Within HSE06, trigonal Li2SnF6 (P-31m, #162) is found to have a calculated E_g (direct) of 7.85 eV, a calculated fundamental gap including spin–orbit effects of 7.84 eV and a calculated min. direct gap (incl. SOC) of 7.85 eV.
orthorhombic NaCa2RhO4 (Cmmm, #65) was studied in r²SCAN, where its electric field gradient V_zz at Na equals 0.65 ×10²¹ V/m², its η of the EFG at Na equals 0.68, its magnitude of the Na quadrupole coupling constant equals 1.62 MHz, its highest pure quadrupole resonance frequency of sodium equals 0.872 MHz, its electric field gradient V_zz at Ca equals -2.81 ×10²¹ V/m² and its η of the EFG at Ca equals 0.87.
hexagonal Ti4ZnC3 (P63/mmc, #194) was studied in r²SCAN, where its N_3d(E_F) of Ti in states/(eV·Ti atom) equals 0.40, its N_3d(E_F) of Zn in states/(eV·Zn atom) equals 0.012 and its N_2p(E_F) of C in states/(eV·C atom) equals 0.045.
Within r2SCAN+rVV10, monoclinic CaSn3Se4 (Pm, #6) is found to have an electron DOS effective mass of 0.33 m0, an effective density of states for electrons at T = 300 K of 4.7e+18 cm⁻³, a gap to the next-higher conduction band of 0.41 eV, an effective hole mass of 0.18 m0, a hole DOS effective mass of 0.30 m0 and a N_v at 300 K of 4.1e+18 cm⁻³.
monoclinic Na2CeTbSe4 (P2/m, #10) was studied in r2SCAN+rVV10 shifted to the HSE06 gap (remark: 4f levels left out), where its calculated offset of the absorption onset above the band gap equals 0.20 eV, its photon energy at which the direct absorption coefficient reaches 10 μm⁻¹ equals 4.95 eV, its linear absorption coefficient (direct transitions, 589 nm) equals 0.00 per μm and its photovoltaic efficiency limit of a 0.5 μm film from direct optical transitions equals 4.6 %.
hexagonal V4AlC2P (P-6m2, #187) was studied in r²SCAN, where its mean Bader charge on vanadium atoms equals 1.20 e, its mean Bader charge on aluminum atoms equals -0.26 e, its mean Bader charge on carbon atoms equals -1.75 e and its mean Bader charge on phosphorus atoms equals -1.06 e.
Within r2SCAN+rVV10, monoclinic Rb2CdUSe4 (P2/m, #10) is found to have an average electron effective mass of 6.90 m0.
Within r²SCAN, tetragonal Ti3Au4In (P4/mmm, #123) is found to have a N_3d(E_F) of Ti in states/(eV·Ti atom) of 1.19, a N_5d(E_F) of Au in states/(eV·Au atom) of 0.12, a N_5s(E_F) of In in states/(eV·In atom) of 0.036 and a N_5p(E_F) of In in states/(eV·In atom) of 0.31.
Within r²SCAN, K4Pa3NpN8 (R-3m) is found to have a site-resolved magnetic moment (Np) of 1.95 μ_B.
Within r²SCAN, CaMgGeO4 olivine is found to have a C11 of 153 GPa, a C12 of 69.6 GPa, a C13 of 62.8 GPa, a C22 of 168 GPa, a C23 of 69.2 GPa and a C33 of 232 GPa.
Ba2MgPt4Ga3 (P-4m2) was studied in r²SCAN, where its optical absorption per unit volume of a small spherical particle in water between 400 and 700 nm equals 26 μm²/μm³ and its optical absorption per unit volume of a small spherical particle in water between 700 and 1350 nm equals 6.7 μm²/μm³.
tetragonal Sc2MgTiO (P4/mmm, #123) was studied in r²SCAN, where its Drude plasma frequency equals 1.88 eV, its RMS Fermi velocity equals 2.50 ×10⁵ m/s, its ρλ equals 36.6 ×10⁻¹⁶ Ω m², its lowest Drude plasma frequency equals 1.76 eV, its plasma frequency along the direction where it is highest equals 1.95 eV and its best-axis ρλ equals 36.1 ×10⁻¹⁶ Ω m².